Ni₂VTe₂Se (space group P2₁/m, monoclinic)
functional: r2SCAN+rVV10
absolute local spin moment on V including SOC: 1.22 μ_B

Sr2InRhO5 (space group Cmc21)
functional: r2SCAN meta-GGA
calculated E_g: 1.41 eV

RbTlBiBr6 (space group P312)
functional: r2SCAN+rVV10
minimum bismuth–bromine bond distance d_min: 2.87 Å
minimum thallium–bromine bond distance d_min: 2.97 Å
minimum rubidium–bromine bond distance d_min: 3.38 Å

NaTlFeBr₅ (space group C2/c, monoclinic)
functional: r2SCAN+U+rVV10
occupied Br 4p band center relative to the valence band maximum: -1.55 eV

ThB₄O₈ (space group C2/c, monoclinic)
functional: r2SCAN shifted to the HSE06 gap
static index of refraction (electronic only): 1.81
high-frequency dielectric constant: 3.29
real part of the complex refractive index at 589 nm: 1.83
long-wavelength birefringence: 0.020
birefringence (λ = 589 nm): 0.021
Abbe number: 76

CaEuI₄ (space group P2/m, monoclinic)
functional: r2SCAN+rVV10 shifted to the HSE06 gap
static index of refraction (electronic only): 1.86
high-frequency dielectric constant: 3.47
real part of the complex refractive index at 589 nm: 1.91
long-wavelength birefringence: 0.039
birefringence (λ = 589 nm): 0.054
Abbe number: 21

Rb3AsO3S (space group P21/m)
functional: HSE06 hybrid DFT
calculated direct gap E_g^dir: 4.65 eV
calculated E_g (with SOC): 4.65 eV

CaAu₂Ge₂ (space group I4/mmm, tetragonal)
functional: r2SCAN meta-GGA
R at λ = 450 nm: 43 %
R at λ = 550 nm: 54 %
R at λ = 633 nm: 63 %
R at λ = 650 nm: 63 %

ordered Hf₀.₅Zr₀.₅Zn (space group P4/mmm, tetragonal)
functional: r2SCAN meta-GGA
interband part of Im ε(ω) at a photon energy of 0.5 eV: 47
interband part of Im ε(ω) at a photon energy of 0.75 eV: 42
interband part of Im ε(ω) at a photon energy of 1 eV: 30
interband part of Im ε(ω) at a photon energy of 1.25 eV: 25
interband part of Im ε(ω) at a photon energy of 1.5 eV: 28
interband part of Im ε(ω) at a photon energy of 2 eV: 27

La₂Au₃Ga₄Ge (space group P4̄m2, tetragonal)
functional: r2SCAN meta-GGA
La 5d electron count per atom (filled states): 2.1
E_F-referenced center of mass of the occupied La 5d partial DOS: -2.50 eV
La 4f electron count per atom (filled states): 0.2
E_F-referenced center of mass of the occupied La 4f partial DOS: -1.88 eV
Au 5d electron count per atom (filled states): 9.5
E_F-referenced center of mass of the occupied Au 5d partial DOS: -5.30 eV

V₃S₄ (space group P6₃/m, hexagonal)
functional: r2SCAN meta-GGA
interband part of Im ε(ω) at a photon energy of 0.5 eV: 6.4
interband part of Im ε(ω) at a photon energy of 0.75 eV: 9.1
interband part of Im ε(ω) at a photon energy of 1 eV: 9.8
interband part of Im ε(ω) at a photon energy of 1.25 eV: 11
interband part of Im ε(ω) at a photon energy of 1.5 eV: 10
interband part of Im ε(ω) at a photon energy of 2 eV: 7.0

K₂Pd₂NpSe₄ (space group C2/m, monoclinic)
functional: r2SCAN+rVV10
Pd 4d PDOS at E_F (states/eV/Pd atom): 1.00
Np 6d PDOS at E_F (states/eV/Np atom): 0.082
Np 5f PDOS at E_F (states/eV/Np atom): 0.56
Se 4p PDOS at E_F (states/eV/Se atom): 0.54

SnSbF₅ (space group Pbcm, orthorhombic)
functional: r2SCAN+rVV10
mean atoms-in-molecules (AIM) basin volume for Sn: 20.6 Å3
mean atoms-in-molecules (AIM) basin volume for Sb: 18.9 Å3
mean atoms-in-molecules (AIM) basin volume for F: 14.3 Å3

Ra₂CdWO₆ (space group Fm3̄m, cubic)
functional: r2SCAN shifted to the HSE06 gap
static index of refraction (electronic only): 2.11
high-frequency dielectric constant: 4.45
real part of the complex refractive index at 589 nm: 2.16
Abbe number: 29
direct absorption edge (α = 1 μm⁻¹): 4.87 eV
calculated absorption threshold measured from the band-gap energy: 0.28 eV

Th₄NpS₁₀ (space group I4/m, tetragonal)
functional: r2SCAN meta-GGA
electron effective mass in the ab plane: 33 m_0
electron mass parallel to the c-axis: 39 m_0

CsCuPuCl₆ (space group C2, monoclinic)
functional: r2SCAN+rVV10
minimum copper–chlorine bond distance d_min: 2.32 Å
minimum plutonium–chlorine bond distance d_min: 2.62 Å
minimum cesium–chlorine bond distance d_min: 3.35 Å

TiV₂Co₉ (space group P4/mmm, tetragonal)
functional: r2SCAN meta-GGA
mean atoms-in-molecules (AIM) basin volume for Ti: 8.8 Å3
mean atoms-in-molecules (AIM) basin volume for V: 9.0 Å3
mean atoms-in-molecules (AIM) basin volume for Co: 11.8 Å3

ordered Sr₀.₅Ca₁.₅Pt (space group Pmc2₁, orthorhombic)
functional: r2SCAN meta-GGA
formation enthalpy: -0.79 eV atom⁻¹

Mg₃TiAu₁₂ (space group P4/mmm, tetragonal)
functional: r2SCAN meta-GGA
Ti 3d PDOS at E_F (states/eV/Ti atom): 2.24
Au 5d PDOS at E_F (states/eV/Au atom): 0.11

KTlPuCl6 (space group Cc)
functional: r2SCAN+U
average Bader charge of K: 0.89 e
average Bader charge of Tl: 0.81 e
average Bader charge of Pu: 2.28 e
average Bader charge of Cl: -0.66 e

Rb₃Pm₂AcTe₆ (space group C2/m, monoclinic)
functional: r2SCAN+rVV10 shifted to the HSE06 gap
remark: 4f levels left out
calculated absorption threshold measured from the band-gap energy: 0.60 eV
direct absorption edge (α = 10 μm⁻¹): 2.88 eV
linear absorption coefficient (direct transitions, 589 nm): 0.00 per μm
ideal solar cell efficiency η (thickness L = 0.5 μm, direct absorption): 6.4 %

HgC₁₀N₂H₈Br₂ (space group Cmmm, orthorhombic)
functional: r2SCAN + spin-orbit coupling
SOC-induced valence-band spin splitting: 0.00 meV
α (VB spin splitting): 0.00 eV Å
spin-splitting energy ΔE (CB): 0.00 meV
spin-splitting coefficient α for conduction electrons: 0.00 eV Å

Sr₆GaN₂ (space group C2/m, monoclinic)
functional: r2SCAN+rVV10
bulk modulus K: 31 GPa

Fr2AgSbI6 (space group Fm-3m)
functional: r2SCAN+rVV10
cell volume per atom: 42.5 Å^3/atom